First-principles data

RbNa(NO3)2 (space group I-42d, No. 122) | G0W0@r2SCAN | minimum over k of E_c(k) − E_v(k) in r2SCAN-based G0W0: 8.32 eV | G₀W₀/r²SCAN gap difference E_g(direct) − E_g(fundamental): 0.00 eV
BaS3O9 (space group Imm2, No. 44) | G0W0@r2SCAN | minimum over k of E_c(k) − E_v(k) in r2SCAN-based G0W0: 6.92 eV | G₀W₀/r²SCAN gap difference E_g(direct) − E_g(fundamental): 0.03 eV
AlO(NO3) (space group P21, No. 4), start: r²SCAN | G0W0@r2SCAN | minimum over k of E_c(k) − E_v(k) in r2SCAN-based G0W0: 7.97 eV | G₀W₀/r²SCAN gap difference E_g(direct) − E_g(fundamental): 0.26 eV
InAl(OH)2F4 (space group Imma, No. 74) | G0W0@r2SCAN | minimum over k of E_c(k) − E_v(k) in r2SCAN-based G0W0: 8.40 eV | G₀W₀/r²SCAN gap difference E_g(direct) − E_g(fundamental): 0.00 eV
antifluorite Li2Se, start: r²SCAN | G0W0@r2SCAN | minimum over k of E_c(k) − E_v(k) in r2SCAN-based G0W0: 5.46 eV | G₀W₀/r²SCAN gap difference E_g(direct) − E_g(fundamental): 0.51 eV
potassium tantalum sulfide (KTaS4) (space group P1, No. 1) | G0W0@r2SCAN | minimum over k of E_c(k) − E_v(k) in r2SCAN-based G0W0: 2.96 eV | G₀W₀/r²SCAN gap difference E_g(direct) − E_g(fundamental): 0.03 eV
AcS2 (space group P-1), start: r²SCAN | G0W0@r2SCAN | minimum over k of E_c(k) − E_v(k) in r2SCAN-based G0W0: 2.64 eV | G₀W₀/r²SCAN gap difference E_g(direct) − E_g(fundamental): 0.87 eV
Cs3Li2Al3TiF18 (space group R3m, No. 160), start: r²SCAN | G0W0@r2SCAN | minimum over k of E_c(k) − E_v(k) in r2SCAN-based G0W0: 9.98 eV | G₀W₀/r²SCAN gap difference E_g(direct) − E_g(fundamental): 0.00 eV